First-principles data

When Lu2Cu2In (space group P4/mbm) (r2SCAN structure) is calculated with r2SCAN + Boltzmann transport with a constant mean free path (remark: not checked against measurements), the orbital MR (B ⊥ I, Bλ = 100 T nm, three-axis average) is 3.2 %, the orbital MR (B ⊥ I, Bλ = 1000 T nm, three-axis average) is 47 %, the longitudinal orbital magnetoresistance Δρ/ρ at Bℓ = 100 T nm, averaged over three axes is 1.2 % and the longitudinal orbital magnetoresistance Δρ/ρ at Bℓ = 1000 T nm, averaged over three axes is 17 %.
We ran CCSD(T)//ωB97X-D3(BJ) on the ZrCl₂⁺ + OH⁻ channel in the electron-impact ion-pair dissociation of gas-phase ZrCl₂(OH) (remark: not checked against measurements) and found that its thermochemical reaction threshold ΔE(0 K) is 11.25 eV.
We ran r2SCAN+rVV10 on the reaction Ga(CH3)2* → GaCH3* + CH3* (decomposition of an adsorbed fragment; the group's CH3 moves to a surface Ga atom that is two bonds from its site, and its Ga atom bonds to a surface As atom that is bonded to its site) at a threefold atom at the trench's edge and the dimer atom that it bears (Ga-CH3 and As-Ga(CH3)2) on otherwise clean GaAs(001)-β2(2×4) (2.55 nm² cell) (remark: the surface rearranged as it relaxed) and found that its d(C–Ga) at the TS (bond formed) is 2.16 Å, its d(Ga–As) at the TS (bond formed) is 2.33 Å, its R(Ga-C) in the transition-state geometry, bond broken is 2.29 Å and its minimum possible magnitude of the imaginary frequency at the saddle point is 114 cm⁻¹.
We ran scalar-relativistic MP2 on an isolated pair of neutral Na and Br atoms (lowest electronic state found, relative to the separate atoms) (remark: not checked against measurements) and found that its interaction potential at an internuclear distance of 0.2 Å is 7404.5 eV, its interaction potential at an internuclear distance of 0.25 Å is 4671.3 eV, its interaction potential at an internuclear distance of 0.3 Å is 3062.6 eV, its interaction potential at an internuclear distance of 0.35 Å is 2080.0 eV, its interaction potential at an internuclear distance of 0.4 Å is 1461.6 eV and its interaction potential at an internuclear distance of 0.45 Å is 1061.8 eV.
We ran PBEsol on r2SCAN geometries on substitutional Sb solute on the Si site at a coherent (111) twin boundary in SiC (space group F-43m, No. 216) (ortho-twin, in the +1 charge state) (remark: not checked against measurements) and found that its dopant segregation energy at the site closest to the fault plane, taken from the side of the polar fault with the lower dopant energy, negative values meaning segregation is favored is 0.083 eV and its minimum segregation energy over sites near the planar fault, for the side of the polar fault on which the defect has the lower energy, negative if bound to the fault is 0.000 eV.
When an α-In₂Se₃-type Ga₂S₃ monolayer (at -4% biaxial strain, in a form with sixfold metals and the middle anion moved along a lattice vector, on the polar form's lattice) is calculated with r2SCAN+rVV10 (remark: not checked against measurements), the total energy minus that of the polar structure is 111.34 meV per 5-atom cell.
When the OH/RuAl(110) adsorption system with a bare substrate (adsorbed without dissociation, 1.00/nm²) is calculated with r2SCAN+rVV10, the shortest bond from adsorbate O to surface Ru is 2.23 Å, the shortest bond from adsorbate O to surface Al is 1.83 Å and the largest Δd(O-H) on adsorption is -0.011 Å.
We ran DFT (r2SCAN) on Ni on Zn's site next to a vacancy of Zn in wurtzite ZnO (space group P63mc) (in the lowest form on its migration path) (remark: a rival form or path lies close; not checked against measurements) and found that its charge-state -2 relaxation volume, Fermi level pinned to the valence band edge is -0.3 Å3 and its trace of the relaxation volume tensor for q = -2, E_F at the CBM is -3.6 Å3.
When gaseous Mo(dmae)⁺ (quintet, cation of: (2-dimethylaminoethoxo)molybdenum) is calculated with ωB97X-D3(BJ), the ZPVE is 3.992 eV.
When Al₃Ta (space group I4/mmm, No. 139) (D022 structure, in shear on (010) along [100], other stresses relaxed) is calculated with DFT (r2SCAN), the length of the most stretched Al–Al bond at 17.5% shear strain is 3.010 Å, the length of the most stretched Al–Al bond at 21% shear strain is 3.081 Å, the length of the most stretched Al–Al bond at 24.5% shear strain is 3.156 Å, the length of the most stretched Al–Al bond at 28% shear strain is 3.235 Å and the length of the most stretched Al–Al bond at 31.5% shear strain is 3.317 Å.
When a 4-layer stack of H-MoTe2 in AbA BcB CbC AcA stacking (stacking order: bottom → top, anions: uppercase) is calculated with HSE06 on r2SCAN+rVV10 geometries (remark: not checked against measurements), the valence band edge E_v at the zone centre relative to the vacuum above the top surface is -5.104 eV, the layer 1 contribution to the VBM (layers counted from the bottom) is 7 %, the layer 2 contribution to the VBM (layers counted from the bottom) is 43 %, the layer 3 contribution to the VBM (layers counted from the bottom) is 43 %, the layer 4 contribution to the VBM (layers counted from the bottom) is 7 % and the CBM energy at 0.60 of the distance from Γ to K, referenced to the top-surface vacuum level is -3.767 eV.
We ran r2SCAN + spin-orbit coupling + Boltzmann transport with a constant mean free path on MgCu2-type SrAl2 (space group Fd-3m) (r2SCAN structure) (remark: the same calculation in r2SCAN missed its lab check) and found that its Hall carrier concentration n_H at 295 K (from the magnitude of the mean R_H) is 1.55 ×10²² cm⁻³ and its 295 K Hall mobility per nm of MFP is 3.03 cm²/(V s).